Simulation summary

a-InGaZnO (In:Ga:Zn = 2:3:1), O vacancy (charge +1) / HSE06 on r2SCAN geometries (remark: not checked against measurements; a learned potential made the glass; such forms are almost never the stable ones; some sites may ionize in a larger cell; some sites aren't minima in HSE06) / standard deviation of the whole ESR pattern from In, Ga and H hyperfine splittings (mean over 28 sites) 231.6 mT / standard deviation of the whole ESR pattern from In, Ga and H hyperfine splittings (lowest of 28 sites) 9.3 mT / standard deviation of the whole ESR pattern from In, Ga and H hyperfine splittings (highest of 28 sites) 720.9 mT / scatter (1σ) of the standard deviation of the whole ESR pattern from In, Ga and H hyperfine splittings (over 28 sites) 212.5 mT